First-principles data

crystal & system & functional & remark & result \\
\hline
H$_{2}$PO$_{4}$⁻ attack on an Al(OH)$_{2}$(H$_{2}$O)-OAl(OH)$_{2}$(H$_{2}$O) cluster representing Al$_{2}$O$_{3}$ with Al–O bond rupture in aqueous medium & 3 additional explicit water molecules, 1 M etchant, pathway in which the metal first binds the incoming group & ωB97M-V/SMD//B3LYP-D4 & this method missed its lab check; includes the metal's uptake of water; the metal may hold too few waters; forms with a further bridge, which can be much lower, were left out & ΔE$_{elec}$ of the reactant complex vs. separated reactants -108.5 kJ/mol; electronic energy of the first saddle point (Al–O bond making with H transfer) relative to the separated-reactant asymptote -90.6 kJ/mol; E$_{el}$(product complex) − E$_{el}$(separated reactants) -125.3 kJ/mol \\
cleavage of the Ge–O bond by aqueous F⁻ in the Ge(OH)$_{3}$-OGe(OH)$_{3}$ cluster model of GeO$_{2}$ & with 4 extra explicit water molecules and 1 M etchant, via an associative route & ωB97M-V/SMD//B3LYP-D4 & this method missed its lab check & ΔE$_{elec}$ of the reactant complex vs. separated reactants -92.9 kJ/mol; electronic energy of the Ge–F bond-forming first transition state with respect to the separated reactants -77.4 kJ/mol; E$_{el}$(INT1, adduct) − E$_{el}$(separated reactants) -99.0 kJ/mol; E$_{el}$(TS2, H transfer) − E$_{el}$(separated reactants) -30.9 kJ/mol; electronic energy ΔE of intermediate 2 (adduct) referenced to the free reactants -47.9 kJ/mol; E$_{el}$(TS3, Ge–O breaking and H transfer) − E$_{el}$(separated reactants) -30.8 kJ/mol \\
the aqueous cleavage of the Al-N bond of AlCl2(H2O)-NHAl(OH)2(H2O) (a cluster model of AlN) by H2O2 (keeping its O-O bond) & 3 further explicit waters, etchant at 1 mol/L, a path on which the metal first binds the new group & ωB97M-V/SMD//B3LYP-D4 & this method missed its lab check; includes the metal's uptake of water; the metal may hold too few waters; forms with a further bridge, which can be much lower, were left out & ΔE$_{elec}$ of the reactant complex vs. separated reactants -97.9 kJ/mol; electronic energy of the first saddle point (Al–O bond making with H transfer) relative to the separated-reactant asymptote -57.4 kJ/mol; electronic energy of the uncleaved intermediate with a new non-water group attached to the metal, relative to the sum of the isolated reactant energies -82.4 kJ/mol; electronic energy of the second transition state (Al–N bond breaking) with respect to the isolated reactants -21.6 kJ/mol; E$_{el}$(product complex) − E$_{el}$(separated reactants) -125.1 kJ/mol \\
NH$_{2}$O⁻ attack on a SiH(GeH$_{3}$)(OH)-GeH$_{3}$ cluster representing SiGe with Si–Ge bond rupture in aqueous medium & with 3 extra explicit water molecules and 1 M etchant, via an associative route & ωB97M-V/SMD//B3LYP-D4 & this method missed its lab check & ΔE$_{elec}$ of the reactant complex vs. separated reactants -83.8 kJ/mol; electronic energy of the first saddle point (Si–O bond making with H transfer) relative to the separated-reactant asymptote -54.3 kJ/mol; E$_{el}$(INT1, adduct) − E$_{el}$(separated reactants) -79.4 kJ/mol; electronic energy of the second transition state (Si–Ge bond breaking) with respect to the isolated reactants -72.0 kJ/mol; electronic energy change from the isolated reactants to the second intermediate (bond cleaved, center bearing a new group) -91.9 kJ/mol; electronic energy ΔE of the third TS (transfer of H) measured from the isolated reactants -63.5 kJ/mol \\
breaking of the Si–N bond by an aqueous H$_{2}$F$_{3}$⁻ ion in a Si(OSiH$_{3}$)(NH$_{2}$)$_{2}$-NHSiH$_{3}$ cluster representing silicon oxynitride & with 3 extra explicit water molecules and 1 M etchant, via an associative route & ωB97M-V/SMD//B3LYP-D4 & this method missed its lab check & ΔE$_{elec}$ of the reactant complex vs. separated reactants -61.5 kJ/mol; electronic energy of the Si–F bond-forming first transition state with respect to the separated reactants -58.2 kJ/mol; E$_{el}$(INT1, adduct) − E$_{el}$(separated reactants) -124.2 kJ/mol; E$_{el}$(TS2, H transfer) − E$_{el}$(separated reactants) -112.1 kJ/mol; electronic energy ΔE of intermediate 2 (adduct) referenced to the free reactants -141.4 kJ/mol; E$_{elec}$ of the Si–F bond-forming transition state TS3 relative to the sum of the isolated reactant energies -117.1 kJ/mol \\
breaking of the Si-N bond by F⁻(aq) in silicon nitride modeled as the cluster Si(NH$_{2}$)$_{3}$-NH$_{2}$ & no additional explicit waters, 1 M etchant, associative pathway & ωB97M-V/SMD//B3LYP-D4 & this method missed its lab check; with so few waters the separated reactants lie too high, so the etchant seems too reactive & ΔE$_{elec}$ of the reactant complex vs. separated reactants -16.4 kJ/mol; electronic energy of the Si–F bond-forming first transition state with respect to the separated reactants 2.3 kJ/mol; E$_{elec}$ rel. to isolated reactants (INT, adduct) -24.2 kJ/mol; electronic energy of the second transition state (Si–N bond breaking) with respect to the isolated reactants 91.7 kJ/mol; E$_{el}$(product complex) − E$_{el}$(separated reactants) 31.9 kJ/mol \\
the aqueous cleavage of the Si-N bond of Si(NH2)3-NH2 (a cluster model of silicon nitride) by HF & 2 further explicit waters, etchant at 1 mol/L, associative path & ωB97M-V/SMD//B3LYP-D4 & this method missed its lab check & ΔE$_{elec}$ of the reactant complex vs. separated reactants -58.8 kJ/mol; electronic energy of the Si–F bond-forming first transition state with respect to the separated reactants -46.8 kJ/mol; E$_{el}$(INT1, adduct) − E$_{el}$(separated reactants) -117.3 kJ/mol; electronic energy ΔE of intermediate 2 (adduct) referenced to the free reactants -117.4 kJ/mol; electronic energy of the second transition state (Si–N bond breaking) with respect to the isolated reactants -89.6 kJ/mol; E$_{el}$(product complex) − E$_{el}$(separated reactants) -160.3 kJ/mol \\
the aqueous cleavage of the Si-O bond of Si(OH)2-O in the ring Si(OH)2O(SiH2O) (a cluster model of strained SiO2) by HO2⁻ (keeping its O-O bond) & 3 further explicit waters, etchant at 1 mol/L, associative path & ωB97M-V/SMD//B3LYP-D4 & this method missed its lab check & ΔE$_{elec}$ of the reactant complex vs. separated reactants -95.2 kJ/mol; electronic energy of the Si–O bond-forming first transition state with respect to the separated reactants -52.9 kJ/mol; E$_{elec}$ rel. to isolated reactants (INT, adduct) -123.7 kJ/mol; electronic energy of the second transition state (Si–O bond breaking) with respect to the isolated reactants -108.4 kJ/mol; E$_{el}$(product complex) − E$_{el}$(separated reactants) -156.5 kJ/mol \\
Zr–O bond scission in aqueous Zr(OH)$_{3}$-OZr(OH)$_{3}$, a molecular model of ZrO$_{2}$, by H2O with the aid of NH$_{3}$ & 3 extra explicit H2O, [etchant] = 1 M, hydrolysis pathway & ωB97M-V/SMD//B3LYP-D4 & this method missed its lab check; includes the metal's uptake of water; the metal may hold too few waters; forms with a further bridge, which can be much lower, were left out & ΔE$_{elec}$ of the reactant complex vs. separated reactants -175.2 kJ/mol; electronic barrier to Zr–O bond scission measured from the separated reactants -126.2 kJ/mol; E$_{el}$(product complex) − E$_{el}$(separated reactants) -127.9 kJ/mol \\
the aqueous cleavage of the Ge-Si bond of GeH2(SiH3)-SiH3 (a cluster model of SiGe) by OH⁻ & 4 further explicit waters, etchant at 1 mol/L, direct path with no adduct & ωB97M-V/SMD//B3LYP-D4 & this method missed its lab check & ΔE$_{elec}$ of the reactant complex vs. separated reactants -25.2 kJ/mol; ΔE$_{elec}$(separated reactants → IM, bond cleaved, new group on the centre) 52.5 kJ/mol; E$_{el}$(TS2, H transfer) − E$_{el}$(separated reactants) 76.9 kJ/mol; E$_{el}$(product complex) − E$_{el}$(separated reactants) -21.9 kJ/mol \\
cleavage of the Si–O bond by aqueous F⁻ in the Si(OSiH$_{3}$)F$_{2}$-OSiH$_{3}$ cluster model of SiO$_{2}$ & with 2 extra explicit water molecules and 1 M etchant, via an associative route & ωB97M-V/SMD//B3LYP-D4 & this method missed its lab check & ΔE$_{elec}$ of the reactant complex vs. separated reactants -31.4 kJ/mol; E$_{el}$(INT1, adduct) − E$_{el}$(separated reactants) -96.2 kJ/mol; ΔE‡_elec (separated reactants → TS2, Si–O bond formation) -71.8 kJ/mol; electronic energy ΔE of intermediate 2 (adduct) referenced to the free reactants -82.4 kJ/mol; ΔE‡ of TS3 for 2 H transfers, measured from the separated reactants -35.0 kJ/mol; ΔE(IM3, adduct) relative to separated reactants -59.6 kJ/mol \\
aqueous cleavage of the Si-Ge bond of SiH2-Ge on an edge of a ten-atom cage cut from silicon and capped with H, as on a (100) face, with Si elsewhere (a cluster model of SiGe) by OH⁻ & extra explicit H2O: 3, etchant: 1 mol/L, pathway: direct, no adduct & ωB97M-V/SMD//B3LYP-D4 & this method missed its lab check & ΔE$_{elec}$ of the reactant complex vs. separated reactants -27.2 kJ/mol; electronic energy of the first transition state relative to the separated reactants (Si-O forms, Si-Ge breaks and H transfer) -5.5 kJ/mol; ΔE$_{elec}$(separated reactants → IM, bond cleaved, new group on the centre) -71.9 kJ/mol; E$_{el}$(TS2, H transfer) − E$_{el}$(separated reactants) -34.6 kJ/mol; E$_{el}$(product complex) − E$_{el}$(separated reactants) -98.6 kJ/mol \\
the aqueous cleavage of the Si-B bond of SiH2(OH)-BH3⁻ (a cluster model of boron-doped silicon) by HF2⁻ with NH4⁺ & 3 further explicit waters, etchant at 1 mol/L, its parts already together, direct path with no adduct & ωB97M-V/SMD//B3LYP-D4 & this method missed its lab check & ΔE$_{elec}$ of the reactant complex vs. separated reactants -36.3 kJ/mol; electronic energy of TS1 relative to separated reactants, H transfer 38.4 kJ/mol; electronic energy of the intact-bond intermediate relative to the reactant asymptote -26.3 kJ/mol; E$_{el}$(product complex) − E$_{el}$(separated reactants) -164.9 kJ/mol \\
HCl-induced Ti–N bond rupture in the oxidized titanium nitride surface model Ti(OH)$_{3}$-NHTi(OH)$_{3}$ under aqueous conditions & with 3 extra waters treated explicitly, 1 mol L⁻¹ preassembled etchant, metal first coordinates the incoming group & ωB97M-V/SMD//B3LYP-D4 & this method missed its lab check; includes the metal's uptake of water; the metal may hold too few waters; forms with a further bridge, which can be much lower, were left out & ΔE$_{elec}$ of the reactant complex vs. separated reactants -142.1 kJ/mol; electronic energy of the uncleaved intermediate with a new non-water group attached to the metal, relative to the sum of the isolated reactant energies -138.4 kJ/mol \\
the aqueous oxidation of the Ge-Si bond of GeH2(SiH3)-SiH3 (a cluster model of SiGe) by H2O2 & no further explicit waters, etchant at 1 mol/L, one-step oxidation & ωB97M-V/SMD//B3LYP-D4 & this method missed its lab check & ΔE$_{elec}$ of the reactant complex vs. separated reactants -14.0 kJ/mol; electronic energy of the transition state relative to the separated reactants (Ge-O forms, Si-O forms, Ge-Si breaks and O-O breaks) 114.9 kJ/mol; E$_{el}$(product complex) − E$_{el}$(separated reactants) -448.7 kJ/mol \\
wet-etch step in which HF and H$_{3}$O⁺ in water jointly break the Mo-O bond of the MoO$_{3}$ cluster model MoO$_{2}$(OH)-OMoO$_{2}$OH & with 3 extra waters treated explicitly, 1 mol L⁻¹ preassembled etchant, metal first coordinates the incoming group & ωB97M-V/SMD//B3LYP-D4 & this method missed its lab check; includes the metal's uptake of water; the metal may hold too few waters; forms with a further bridge, which can be much lower, were left out & ΔE$_{elec}$ of the reactant complex vs. separated reactants -68.5 kJ/mol; electronic energy of the Mo–F bond-forming first transition state with respect to the separated reactants -65.2 kJ/mol; first-intermediate electronic energy (after the metal binds a new group other than water, before bond cleavage) referenced to the reactants at infinite separation -115.3 kJ/mol; electronic energy of IM2 (uncleaved, with a new non-water group attached to the metal) relative to the sum of the isolated reactant energies -96.6 kJ/mol; E$_{el}$(product complex) − E$_{el}$(separated reactants) -88.0 kJ/mol \\
the aqueous cleavage of the B-N bond of B(NH2)(OH)-NHB(NH2)2 (a cluster model of boron nitride) by water & 3 further explicit waters, in pure water, associative path & ωB97M-V/SMD//B3LYP-D4 & this method missed its lab check & ΔE$_{elec}$ of the reactant complex vs. separated reactants -43.2 kJ/mol; electronic energy of the B–O bond-forming first transition state with respect to the separated reactants 21.2 kJ/mol; E$_{el}$(INT1, adduct) − E$_{el}$(separated reactants) 18.4 kJ/mol; electronic energy of the transition state involving 3 hydrogen transfers (TS2) referenced to the infinitely separated reactants 33.8 kJ/mol; electronic energy ΔE of intermediate 2 (adduct) referenced to the free reactants -53.3 kJ/mol; electronic energy ΔE of the third TS (transfer of H) measured from the isolated reactants -11.5 kJ/mol \\
aqueous cleavage of the Si-Si bond of SiH(OSiH3)2-SiH3 (a cluster model of silicon's native oxide) by HF2⁻ with NH4⁺ & 3 more waters included explicitly, 1 mol dm⁻³ etchant with its components already associated, proceeds associatively & ωB97M-V/SMD//B3LYP-D4 & this method missed its lab check & ΔE$_{elec}$ of the reactant complex vs. separated reactants -19.0 kJ/mol; TS1 electronic energy relative to infinitely separated reactants (Si-F bond forming, 2 H transfers) -10.1 kJ/mol; E$_{elec}$ rel. to isolated reactants (INT, adduct) -35.6 kJ/mol; ΔE$_{TS2}$ vs. isolated reactants, Si-Si scission + 2 H transfers 9.5 kJ/mol; E$_{el}$(product complex) − E$_{el}$(separated reactants) -189.0 kJ/mol \\
aqueous Si-Si cleavage reaction between HF and the Si(OH)$_{3}$-SiH$_{2}$SiH$_{3}$ cluster model of silicon & with 3 extra explicit water molecules and 1 M etchant, via an associative route & ωB97M-V/SMD//B3LYP-D4 & this method missed its lab check & ΔE$_{elec}$ of the reactant complex vs. separated reactants -34.6 kJ/mol; electronic energy of the Si–F bond-forming first transition state with respect to the separated reactants -11.5 kJ/mol; E$_{el}$(INT1, adduct) − E$_{el}$(separated reactants) -34.4 kJ/mol; E$_{elec}$ of the Si–Si cleavage transition state TS2 relative to the sum of the isolated reactant energies 8.9 kJ/mol; electronic energy change from the isolated reactants to the second intermediate (bond cleaved, center bearing a new group) -9.4 kJ/mol; ΔE‡ of TS3 for 2 H transfers, measured from the separated reactants 3.5 kJ/mol \\
the aqueous oxidation of the Zn-S bond of Zn(OH)(H2O)2-SH (a cluster model of ZnS) by Br2 & 3 further explicit waters, etchant at 1 mol/L, multistep oxidation & ωB97M-V/SMD//B3LYP-D4 & this method missed its lab check; includes the metal's uptake of water; the metal may hold too few waters & ΔE$_{elec}$ of the reactant complex vs. separated reactants -67.4 kJ/mol; electronic energy of the S–Br bond-forming first transition state with respect to the separated reactants -59.4 kJ/mol; electronic energy of the first intermediate relative to the separated reactants (with the bond whole and no new group other than water on the metal) -98.7 kJ/mol; ΔE$_{TS2}$ vs. isolated reactants, Br-Br scission + 2 H transfers -95.5 kJ/mol; electronic energy of the second intermediate relative to the separated reactants (with the bond whole and no new group other than water on the metal after the oxidant has split) -231.3 kJ/mol; electronic energy of the third intermediate relative to the separated reactants (with the bond whole and a new group other than water on the metal after the oxidant has split) -256.6 kJ/mol \\
Si-Si cleavage by OH⁻(aq) in silicon modeled as the SiF$_{3}$-SiF$_{3}$ cluster & with 3 extra explicit water molecules and 1 M etchant, via an associative route & ωB97M-V/SMD//B3LYP-D4 & this method missed its lab check & ΔE$_{elec}$ of the reactant complex vs. separated reactants -28.4 kJ/mol; electronic energy of the first saddle point (Si–O bond making with H transfer) relative to the separated-reactant asymptote -27.5 kJ/mol; E$_{el}$(INT1, adduct) − E$_{el}$(separated reactants) -196.8 kJ/mol; E$_{elec}$ of the Si–Si cleavage transition state TS2 relative to the sum of the isolated reactant energies -157.5 kJ/mol; electronic energy change from the isolated reactants to the second intermediate (bond cleaved, center bearing a new group) -170.5 kJ/mol; electronic energy of the third intermediate, bond-cleaved species carrying a new group on the central atom, measured from the separated reactants -185.5 kJ/mol \\
the aqueous cleavage of the Ge-Ge bond of Ge(OH)2F-GeH3 (a cluster model of germanium) by HF2⁻ & 3 further explicit waters, etchant at 1 mol/L, associative path & ωB97M-V/SMD//B3LYP-D4 & this method missed its lab check & ΔE$_{elec}$ of the reactant complex vs. separated reactants -48.3 kJ/mol; E$_{el}$(INT1, adduct) − E$_{el}$(separated reactants) -60.4 kJ/mol; electronic energy of the second transition state relative to the separated reactants (Ge-F forms and 2 H transfers) -3.8 kJ/mol; electronic energy ΔE of intermediate 2 (adduct) referenced to the free reactants -46.3 kJ/mol; electronic energy of the third transition state relative to the separated reactants (Ge-Ge breaks) 68.9 kJ/mol; electronic energy of the third intermediate, bond-cleaved species carrying a new group on the central atom, measured from the separated reactants 53.4 kJ/mol \\
HF-induced splitting of Ga(OH)$_{2}$(H$_{2}$O)-PH$_{2}$ (GaP model cluster) at its Ga–P bond under aqueous conditions & extra explicit H2O: 3, etchant: 1 mol/L, pathway: direct, no adduct & ωB97M-V/SMD//B3LYP-D4 & this method missed its lab check; includes the metal's uptake of water; the metal may hold too few waters & ΔE$_{elec}$ of the reactant complex vs. separated reactants -66.5 kJ/mol; electronic energy of TS1 relative to separated reactants, H transfer -1.4 kJ/mol; electronic energy of the intermediate relative to the separated reactants (with the bond whole and no new group other than water on the metal) -46.5 kJ/mol; electronic energy of the second transition state relative to the separated reactants (Ga-F forms, Ga-P breaks and H transfer) -17.3 kJ/mol; E$_{el}$(product complex) − E$_{el}$(separated reactants) -74.6 kJ/mol \\
Si–Si bond oxidation in SiH(SiH$_{3}$)$_{2}$-SiH$_{3}$ (Si cluster model) by aqueous HO$_{2}$⁻ & 2 additional explicit water molecules, 1 M etchant, stepwise oxidation & ωB97M-V/SMD//B3LYP-D4 & this method missed its lab check & ΔE$_{elec}$ of the reactant complex vs. separated reactants -31.1 kJ/mol; electronic energy of the Si–O bond-forming first transition state with respect to the separated reactants -28.5 kJ/mol; electronic energy of the intact-bond intermediate relative to the reactant asymptote -47.8 kJ/mol; ΔE(TS2) relative to separated reactants, Si-O formation with Si-Si and O-O cleavage and H transfer -4.9 kJ/mol; E$_{el}$(product complex) − E$_{el}$(separated reactants) -538.3 kJ/mol \\
HF$_{2}$⁻ attack on an In(NH$_{2}$)$_{2}$(NH$_{3}$)-NHIn(NH$_{2}$)$_{2}$(NH$_{3}$) cluster representing InN with In–N bond rupture in aqueous medium & 3 additional explicit water molecules, 1 M etchant, pathway in which the metal first binds the incoming group & ωB97M-V/SMD//B3LYP-D4 & this method missed its lab check; includes the metal's uptake of water; the metal may hold too few waters; forms with a further bridge, which can be much lower, were left out & ΔE$_{elec}$ of the reactant complex vs. separated reactants -280.5 kJ/mol; electronic energy of the In–F bond-forming first transition state with respect to the separated reactants -265.9 kJ/mol; electronic energy of the uncleaved intermediate with a new non-water group attached to the metal, relative to the sum of the isolated reactant energies -284.8 kJ/mol; electronic energy of the second transition state (In–N bond breaking) with respect to the isolated reactants -230.1 kJ/mol; E$_{el}$(product complex) − E$_{el}$(separated reactants) -263.1 kJ/mol \\
the aqueous cleavage of the Si-C bond of Si(OSiH3)(OH)2-CH3 (a cluster model of a low-k organosilicate) by water (helped by ethylenediamine) & 3 further explicit waters, etchant at 1 mol/L, associative path & ωB97M-V/SMD//B3LYP-D4 & this method missed its lab check & ΔE$_{elec}$ of the reactant complex vs. separated reactants -59.9 kJ/mol; electronic energy of the first saddle point (Si–O bond making with H transfer) relative to the separated-reactant asymptote -0.6 kJ/mol; E$_{elec}$ rel. to isolated reactants (INT, adduct) -25.2 kJ/mol; electronic energy of TS2 (Si-C bond cleavage and H transfer) relative to the separated reactants 85.9 kJ/mol; E$_{el}$(product complex) − E$_{el}$(separated reactants) -141.6 kJ/mol \\
HF$_{2}$⁻ attack on a Si(OH)$_{2}$F-OSi(OH)$_{3}$ cluster representing SiO$_{2}$ with Si–O bond rupture in aqueous medium & with 4 extra explicit water molecules and 1 M etchant, via an associative route & ωB97M-V/SMD//B3LYP-D4 & this method missed its lab check & ΔE$_{elec}$ of the reactant complex vs. separated reactants -83.2 kJ/mol; electronic energy of the first saddle point (Si–F bond making with H transfer) relative to the separated-reactant asymptote -57.6 kJ/mol; E$_{elec}$ rel. to isolated reactants (INT, adduct) -81.7 kJ/mol; E$_{el}$(product complex) − E$_{el}$(separated reactants) -104.9 kJ/mol \\
the aqueous cleavage of the Ga-As bond of Ga(OH)2(H2O)-AsH2 (a cluster model of GaAs) by HCl & 3 further explicit waters, etchant at 1 mol/L, its parts already together, a path on which the metal first binds the new group & ωB97M-V/SMD//B3LYP-D4 & this method missed its lab check; includes the metal's uptake of water; the metal may hold too few waters & ΔE$_{elec}$ of the reactant complex vs. separated reactants -102.3 kJ/mol; electronic energy of the Ga–Cl bond-forming first transition state with respect to the separated reactants -80.2 kJ/mol; first-intermediate electronic energy (after the metal binds a new group other than water, before bond cleavage) referenced to the reactants at infinite separation -113.9 kJ/mol; E$_{el}$(TS2, H transfer) − E$_{el}$(separated reactants) -29.7 kJ/mol; electronic energy of IM2 (uncleaved, with a new non-water group attached to the metal) relative to the sum of the isolated reactant energies -79.9 kJ/mol; electronic energy of TS3 (Ga-As bond cleavage) relative to the separated reactants -78.5 kJ/mol \\
cleavage of the Ge–Ge bond in Ge(GeH$_{3}$)(OH)F-GeH$_{3}$ (Ge cluster model) by F⁻ in aqueous solution & with 3 extra explicit water molecules and 1 M etchant, via an associative route & ωB97M-V/SMD//B3LYP-D4 & this method missed its lab check & ΔE$_{elec}$ of the reactant complex vs. separated reactants -46.2 kJ/mol; electronic energy of the Ge–F bond-forming first transition state with respect to the separated reactants -38.8 kJ/mol; E$_{el}$(INT1, adduct) − E$_{el}$(separated reactants) -57.1 kJ/mol; electronic energy of the second transition state relative to the separated reactants (Ge-O forms and Ge-Ge breaks) 56.9 kJ/mol; electronic energy change from the isolated reactants to the second intermediate (bond cleaved, center bearing a new group) 41.6 kJ/mol; electronic energy ΔE of the third TS (transfer of H) measured from the isolated reactants 57.4 kJ/mol \\
HF + HCl attack on the B-O bond of the borosilicate glass cluster BF$_{2}$-OSi(OH)$_{3}$, aqueous phase & 3 more waters included explicitly, 1 mol dm⁻³ etchant with its components already associated, proceeds associatively & ωB97M-V/SMD//B3LYP-D4 & this method missed its lab check & ΔE$_{elec}$ of the reactant complex vs. separated reactants -51.2 kJ/mol; E$_{el}$(INT1, adduct) − E$_{el}$(separated reactants) -120.0 kJ/mol; E$_{el}$(TS2, H transfer) − E$_{el}$(separated reactants) -97.9 kJ/mol; electronic energy ΔE of intermediate 2 (adduct) referenced to the free reactants -104.6 kJ/mol; E$_{el}$(product complex) − E$_{el}$(separated reactants) -114.6 kJ/mol \\
Al-O bond breaking by H$_{2}$O$_{2}$(aq), without O-O scission, in Al$_{2}$O$_{3}$ modeled as an Al(OH)F(H$_{2}$O)-OAl(OH)$_{2}$(H$_{2}$O) cluster & 3 additional explicit water molecules, 1 M etchant, pathway in which the metal first binds the incoming group & ωB97M-V/SMD//B3LYP-D4 & this method missed its lab check; includes the metal's uptake of water; the metal may hold too few waters; forms with a further bridge, which can be much lower, were left out & ΔE$_{elec}$ of the reactant complex vs. separated reactants -108.5 kJ/mol \\
the aqueous oxidation of the Ge-Si bond of Ge(SiH3)(OH)F-SiH3 (a cluster model of SiGe) by H2O2 & 3 further explicit waters, etchant at 1 mol/L, multistep oxidation & ωB97M-V/SMD//B3LYP-D4 & this method missed its lab check & ΔE$_{elec}$ of the reactant complex vs. separated reactants -37.0 kJ/mol; electronic energy of the first intermediate relative to the separated reactants (with the bond whole) 10.6 kJ/mol; electronic energy at the second saddle point (breaking Ge···Si bond, 2 transfers of H) with the separated reactants taken as zero 18.2 kJ/mol; electronic energy of the second intermediate relative to the separated reactants (with the bond broken and nothing in its place) -37.3 kJ/mol; electronic energy of the third transition state relative to the separated reactants (Ge-O forms, O-O breaks and 3 H transfers) 18.7 kJ/mol; E$_{el}$(product complex) − E$_{el}$(separated reactants) -494.3 kJ/mol \\